Task: estimate the scalar-relativistic Hartree-Fock result for a pair of neutral K and Ir atoms in vacuum (lowest state found, referenced to the free atoms) (remark: not checked against measurements).
Answer: pair potential V(r) at r = 0.7 Å 649.0 eV, pair potential V(r) at r = 0.8 Å 386.2 eV and pair potential V(r) at r = 0.9 Å 234.2 eV

Q: What does scalar-relativistic PBE0 give for an isolated pair of neutral Mg and Te atoms (lowest electronic state found, relative to the separate atoms) (remark: not checked against measurements)?
A: The pair potential V(r) at r = 0.2 Å is 11001.3 eV, the pair potential V(r) at r = 0.25 Å is 6784.1 eV, the pair potential V(r) at r = 0.3 Å is 4513.1 eV, the pair potential V(r) at r = 0.35 Å is 3147.9 eV, the pair potential V(r) at r = 0.45 Å is 1610.8 eV and the pair potential V(r) at r = 0.5 Å is 1191.2 eV.

Q: What does scalar-relativistic MP2 give for an isolated pair of neutral Na and Hg atoms (lowest electronic state found, relative to the separate atoms) (remark: not checked against measurements)?
A: The pair potential V(r) at r = 1.2 Å is 50.37 eV, the pair potential V(r) at r = 1.3 Å is 33.43 eV, the pair potential V(r) at r = 1.4 Å is 22.53 eV, the pair potential V(r) at r = 1.5 Å is 15.43 eV, the pair potential V(r) at r = 1.6 Å is 10.71 eV and the pair potential V(r) at r = 1.8 Å is 5.302 eV.

Task: estimate the scalar-relativistic ωB97M-V result for an isolated pair of neutral Be and W atoms (lowest electronic state found, relative to the separate atoms) (remark: not checked against measurements; lacks spin-orbit coupling, which matters here).
Answer: pair potential V(r) at r = 2.2 Å -1.044 eV

Task: estimate the scalar-relativistic r2SCAN result for a pair of neutral Al and S atoms in vacuum (lowest state found, referenced to the free atoms) (remark: not checked against measurements).
Answer: pair potential V(r) at r = 0.4 Å 1019.1 eV, pair potential V(r) at r = 0.45 Å 770.5 eV, pair potential V(r) at r = 0.5 Å 567.9 eV, pair potential V(r) at r = 0.6 Å 320.6 eV, pair potential V(r) at r = 0.7 Å 193.1 eV and pair potential V(r) at r = 0.8 Å 123.1 eV

Q: What does scalar-relativistic CCSD(T) give for a pair of neutral Mn and Cu atoms in vacuum (lowest state found, referenced to the free atoms) (remark: not checked against measurements)?
A: The pair potential V(r) at r = 0.25 Å is 7805.7 eV, the pair potential V(r) at r = 0.35 Å is 3444.3 eV, the pair potential V(r) at r = 0.4 Å is 2435.1 eV, the pair potential V(r) at r = 0.45 Å is 1674.3 eV, the pair potential V(r) at r = 0.6 Å is 607.4 eV and the pair potential V(r) at r = 0.7 Å is 340.8 eV.

Task: estimate the scalar-relativistic LDA result for a pair of neutral O and Ag atoms in vacuum (lowest state found, referenced to the free atoms) (remark: not checked against measurements).
Answer: pair potential V(r) at r = 0.5 Å 754.3 eV, pair potential V(r) at r = 0.6 Å 408.6 eV, pair potential V(r) at r = 0.7 Å 229.0 eV, pair potential V(r) at r = 0.8 Å 133.4 eV, pair potential V(r) at r = 0.9 Å 79.53 eV and pair potential V(r) at r = 1 Å 47.40 eV

Q: What does scalar-relativistic MP2 give for a pair of neutral Li and Zn atoms in vacuum (lowest state found, referenced to the free atoms) (remark: not checked against measurements)?
A: The pair potential V(r) at r = 0.07 Å is 10996.8 eV, the pair potential V(r) at r = 0.1 Å is 6443.7 eV, the pair potential V(r) at r = 0.125 Å is 4500.2 eV, the pair potential V(r) at r = 0.15 Å is 3284.9 eV, the pair potential V(r) at r = 0.2 Å is 1884.3 eV and the pair potential V(r) at r = 0.25 Å is 1155.7 eV.

Task: estimate the scalar-relativistic LDA result for a pair of neutral H and La atoms in vacuum (lowest state found, referenced to the free atoms) (remark: not checked against measurements).
Answer: pair potential V(r) at r = 0.05 Å 10546.0 eV, pair potential V(r) at r = 0.07 Å 6576.3 eV, pair potential V(r) at r = 0.1 Å 3813.8 eV, pair potential V(r) at r = 0.125 Å 2648.3 eV, pair potential V(r) at r = 0.15 Å 1944.8 eV and pair potential V(r) at r = 0.2 Å 1162.4 eV

Task: estimate the scalar-relativistic Hartree-Fock result for an isolated pair of neutral Be and Cl atoms (lowest electronic state found, relative to the separate atoms) (remark: not checked against measurements).
Answer: pair potential V(r) at r = 0.7 Å 85.64 eV, pair potential V(r) at r = 0.8 Å 57.62 eV, pair potential V(r) at r = 0.9 Å 37.77 eV, pair potential V(r) at r = 1 Å 23.34 eV, pair potential V(r) at r = 1.1 Å 13.28 eV and pair potential V(r) at r = 1.2 Å 6.556 eV

Q: What does scalar-relativistic CCSD(T) give for an isolated pair of neutral Be and Os atoms (lowest electronic state found, relative to the separate atoms) (remark: not checked against measurements; lacks spin-orbit coupling, which matters here)?
A: The pair potential V(r) at r = 0.7 Å is 158.5 eV, the pair potential V(r) at r = 0.8 Å is 94.54 eV, the pair potential V(r) at r = 0.9 Å is 57.20 eV, the pair potential V(r) at r = 1 Å is 35.45 eV, the pair potential V(r) at r = 1.1 Å is 22.09 eV and the pair potential V(r) at r = 1.2 Å is 13.75 eV.

Q: What does scalar-relativistic ωB97M-V give for a pair of neutral Sr and Mo atoms in vacuum (lowest state found, referenced to the free atoms) (remark: not checked against measurements)?
A: The pair potential V(r) at r = 0.3 Å is 9804.9 eV, the pair potential V(r) at r = 0.4 Å is 4657.0 eV, the pair potential V(r) at r = 0.45 Å is 3336.2 eV, the pair potential V(r) at r = 0.5 Å is 2380.2 eV, the pair potential V(r) at r = 0.6 Å is 1310.0 eV and the pair potential V(r) at r = 0.7 Å is 786.4 eV.

Task: estimate the scalar-relativistic LDA result for an isolated pair of neutral Ge and Ba atoms (lowest electronic state found, relative to the separate atoms) (remark: not checked against measurements).
Answer: pair potential V(r) at r = 0.7 Å 839.7 eV, pair potential V(r) at r = 0.8 Å 505.6 eV, pair potential V(r) at r = 0.9 Å 311.6 eV, pair potential V(r) at r = 1 Å 200.0 eV, pair potential V(r) at r = 1.1 Å 132.7 eV and pair potential V(r) at r = 1.2 Å 89.36 eV

Task: estimate the scalar-relativistic LDA result for a pair of neutral N and Mg atoms in vacuum (lowest state found, referenced to the free atoms) (remark: not checked against measurements).
Answer: pair potential V(r) at r = 0.3 Å 912.6 eV, pair potential V(r) at r = 0.35 Å 636.4 eV, pair potential V(r) at r = 0.4 Å 451.1 eV, pair potential V(r) at r = 0.45 Å 324.6 eV, pair potential V(r) at r = 0.5 Å 237.2 eV and pair potential V(r) at r = 0.6 Å 132.9 eV

Q: What does scalar-relativistic ωB97M-V give for a pair of neutral Mg and Ca atoms in vacuum (lowest state found, referenced to the free atoms) (remark: not checked against measurements)?
A: The pair potential V(r) at r = 0.9 Å is 104.4 eV, the pair potential V(r) at r = 1 Å is 74.69 eV, the pair potential V(r) at r = 1.1 Å is 52.77 eV, the pair potential V(r) at r = 1.2 Å is 36.83 eV, the pair potential V(r) at r = 1.3 Å is 25.89 eV and the pair potential V(r) at r = 1.4 Å is 18.65 eV.

Q: What does scalar-relativistic MP2 give for a pair of neutral Cu and Ge atoms in vacuum (lowest state found, referenced to the free atoms) (remark: not checked against measurements)?
A: The pair potential V(r) at r = 1.5 Å is 6.698 eV, the pair potential V(r) at r = 1.6 Å is 3.072 eV, the pair potential V(r) at r = 1.8 Å is -0.610 eV and the pair potential V(r) at r = 2 Å is -1.878 eV.